With r2SCAN+rVV10, we obtain for the reaction N-H* + TaCl5 → N-TaCl4* + HCl (first ligand exchange) on NH2/NH-terminated β-Si3N4(0001) (6.0 NH2 nm⁻², 6.0 NH nm⁻²) (lateral cell area of 1.50 nm²) (remark: other bonds change too) a zero-point correction to the reaction energy (from the separated reactants to the separated products) of -0.12 eV.